Computed values

compound	theory	Si-F bond length in the transition state (breaking bond) [Å]	magnitude of the imaginary vibrational wavenumber at the saddle point, slab kept rigid [cm-1]	q_ads(TS), net Bader charge [e]	E_ZPE(TS) − E_ZPE(IS) [eV]
the reaction SiF2* → SiF* + F* on Si-terminated HfSi(210) (axes b < c < a)	rev-vdW-DF2	2.41	115	-0.79	-0.02
the reaction SiF(CH3)3* → Si(CH3)3* + F* on Pt(111)	rev-vdW-DF2	2.03	151	0.02	0.00